DFT results

BaSrC2O6 (Pm) was studied in B3PW91 (remark: doubtful: it includes the strain energy of another functional's geometry), where its energy of mixing from BaCO3 and SrCO3 in the P21/m structure equals 9.047 meV/atom.